First-principles data

* Sc3GeTe2 (space group Fddd): DFT-PBEsol (remark: without LO-TO splitting) top zone-centre optical mode 244 cm-1
* Ti$_2$Fe intermetallic (space group No. 139): MACE-MPA-0 (machine-learned potential) (remark: without LO-TO splitting) top zone-centre optical mode 317 cm-1
* Ir$_2$PdSn$_4$ intermetallic (space group No. 166): SevenNet-l3i5 (machine-learned potential) (remark: without LO-TO splitting) top zone-centre optical mode 157 cm-1
* Sc4HfNi5 (space group P4/mmm): DFT-PBEsol (remark: without LO-TO splitting) top zone-centre optical mode 263 cm-1
* CaLa$_4$Y intermetallic (space group No. 123): DFT-PBEsol (remark: without LO-TO splitting) top zone-centre optical mode 135 cm-1
* ordered Mg$_{0.5}$Zn$_{0.5}$Se (space group No. 122): DFT-PBEsol (remark: without LO-TO splitting) top zone-centre optical mode 291 cm-1
* ordered Zr$_{0.5}$Ti$_{0.5}$As (space group No. 164): DFT (r2SCAN) (remark: without LO-TO splitting) top zone-centre optical mode 285 cm-1
* Pd$_6$AuIn$_5$ intermetallic (space group No. 71): PET-MAD-S 1.6 (machine-learned potential) (remark: without LO-TO splitting) top zone-centre optical mode 184 cm-1
* Zn$_2$Sn$_2$GeO$_8$ (space group No. 12): DFT-PBEsol (remark: without LO-TO splitting) top zone-centre optical mode 688 cm-1
* TiNiSnS$_3$ (titanium nickel tin sulfide) (space group No. 11): rVV10 (remark: without LO-TO splitting) top zone-centre optical mode 346 cm-1
* LaIn$_3$Bi$_2$ intermetallic (space group No. 15): DFT-PBEsol (remark: without LO-TO splitting) top zone-centre optical mode 128 cm-1
* In$_2$Ga$_3$AsSb$_4$ (space group No. 44): PET-OMAD-S (machine-learned potential) (remark: without LO-TO splitting) top zone-centre optical mode 221 cm-1
* CoNi$_3$Cu$_2$ intermetallic (space group No. 31): EAM (force field) (remark: without LO-TO splitting) top zone-centre optical mode 305 cm-1
* VNi8 (space group I4/mmm): MACE-MPA-0 (machine-learned potential) (remark: without LO-TO splitting) top zone-centre optical mode 259 cm-1
* Co$_2$AgAl$_4$ intermetallic (space group No. 166): MACE-MPA-0 (machine-learned potential) (remark: without LO-TO splitting) top zone-centre optical mode 299 cm-1
* MgGaAs (magnesium gallium arsenide) (space group No. 5): MACE-MPA-0 (machine-learned potential) (remark: doubtful; without LO-TO splitting) top zone-centre optical mode 268 cm-1
* BaIr$_2$GaSn intermetallic (space group No. 129): DFT-PBEsol (remark: without LO-TO splitting) top zone-centre optical mode 202 cm-1
* HfNbNiSi$_2$ (hafnium niobium nickel silicide) (space group No. 12): MACE-MPA-0 (machine-learned potential) (remark: without LO-TO splitting) top zone-centre optical mode 448 cm-1
* MgHf$_2$C (magnesium hafnium carbide) (space group No. 166): SevenNet-0 (machine-learned potential) (remark: without LO-TO splitting) top zone-centre optical mode 509 cm-1
* Cr$_4$Fe$_5$ intermetallic (space group No. 139): DFT-PBEsol (remark: without LO-TO splitting) top zone-centre optical mode 333 cm-1
* Na$_2$LiCoH$_6$ (sodium lithium cobalt hydride) (space group No. 225): DFT-PBEsol (remark: without LO-TO splitting) top zone-centre optical mode 1891 cm-1
* Fe$_2$Pd$_8$Au intermetallic (space group No. 12): MACE-MPA-0 (machine-learned potential) (remark: without LO-TO splitting) top zone-centre optical mode 206 cm-1
* Mg$_2$YCu$_2$Ge$_2$ (magnesium yttrium copper germanide) (space group No. 166): MACE-MPA-0 (machine-learned potential) (remark: without LO-TO splitting) top zone-centre optical mode 265 cm-1
* KPtF6 (space group R-3m): SevenNet-l3i5 (machine-learned potential) (remark: without LO-TO splitting) top zone-centre optical mode 554 cm-1
* Ti$_4$VBi$_2$ intermetallic (space group No. 140): DFT (r2SCAN) (remark: without LO-TO splitting) top zone-centre optical mode 365 cm-1
* LaAg$_2$Zn$_2$ intermetallic (space group No. 139): MACE-MPA-0 (machine-learned potential) (remark: without LO-TO splitting) top zone-centre optical mode 178 cm-1
* Co3Pt4Ni2 (space group C2/m): EAM (force field) (remark: without LO-TO splitting) top zone-centre optical mode 249 cm-1
* RhZn$_2$Ga intermetallic (space group No. 11): DFT-PBEsol (remark: without LO-TO splitting) top zone-centre optical mode 264 cm-1
* Ta2MoO6 (space group P42/mnm): PET-MAD-S 1.6 (machine-learned potential) (remark: without LO-TO splitting) top zone-centre optical mode 851 cm-1
* Ti3CuGa3 (space group C2/m): DFT-PBEsol (remark: without LO-TO splitting) top zone-centre optical mode 308 cm-1
* Pd$_2$P (palladium phosphide) (space group No. 36): MACE-MPA-0 (machine-learned potential) (remark: doubtful: it relaxed to a cell whose proportions differ from the given one's by over 8%; without LO-TO splitting) top zone-centre optical mode 352 cm-1
* RaCd$_2$Sb$_2$ (radium cadmium antimonide) (space group No. 164): PET-MAD-S 1.6 (machine-learned potential) (remark: without LO-TO splitting) top zone-centre optical mode 145 cm-1